DFT results

Q: What does r2SCAN give for cubic O6 Rb2 Sb1 Ta1 (Fm-3m)?
A: The mass density is 7.27 g cm⁻³, the energy relative to competing phases is 58 meV atom⁻¹ and the cohesion energy is 5.14 eV per atom.

Q: What does r2SCAN give for Os2Ir3PtBe3 (I4mm)?
A: The mass density is 18.19 g cm⁻³, the cohesion energy is 6.49 eV per atom and the total DOS at the Fermi energy is 0.519 per eV per atom.

Q: What does r2SCAN give for tetragonal Al4 Li2 Mo1 Os1 (P4/mmm)?
A: The mass density is 6.03 g cm⁻³, the energy relative to competing phases is 147 meV atom⁻¹, the cohesion energy is 4.14 eV per atom and the total DOS at the Fermi energy is 0.48 per eV per atom.

Task: estimate the PBEsol result for cubic Al2 Co1 Rh1 (Fm-3m).
Answer: mass density 7.30 g cm⁻³ and total DOS at the Fermi energy 0.31 per eV per atom

Task: estimate the r2SCAN result for cubic Ac1 Na1 Pd4 (F-43m).
Answer: mass density 9.56 g cm⁻³, cohesion energy 4.12 eV per atom and total DOS at the Fermi energy 0.458 per eV per atom

Q: What does PBEsol give for cubic Mg2 Pt1 Rh1 (Fm-3m)?
A: The mass density is 9.68 g cm⁻³ and the total DOS at the Fermi energy is 0.35 per eV per atom.

Task: estimate the r2SCAN result for K3IrCl6 (R-3).
Answer: mass density 2.88 g cm⁻³, energy relative to competing phases 40 meV atom⁻¹ and cohesion energy 3.37 eV per atom

Q: What does r2SCAN+rVV10 give for tetragonal Cl2 Li1 (P42/mnm)?
A: The mass density is 1.92 g cm⁻³ and the cohesion energy is 2.56 eV per atom.

Task: estimate the PBEsol result for V3CoSi4 (R3).
Answer: mass density 5.44 g cm⁻³ and total DOS at the Fermi energy 0.63 per eV per atom

Q: What does r2SCAN give for hexagonal Al5 Ba5 Pb1 (P-6m2)?
A: The mass density is 4.74 g cm⁻³, the energy relative to competing phases is -17 meV atom⁻¹, the cohesion energy is 3.25 eV per atom and the total DOS at the Fermi energy is 0.33 per eV per atom.

Q: What does r2SCAN give for orthorhombic H4 Pd4 Rh1 Sc1 (Cmmm)?
A: The mass density is 9.41 g cm⁻³, the energy relative to competing phases is 25 meV atom⁻¹, the cohesion energy is 3.89 eV per atom and the total DOS at the Fermi energy is 0.22 per eV per atom.

Q: What does r2SCAN+D4 give for 1T-ZrS2 (P-3m1)?
A: The mass density is 3.71 g cm⁻³ and the energy relative to competing phases is -57 meV atom⁻¹.
Experiment gives it a density of 3.78 g/cm³.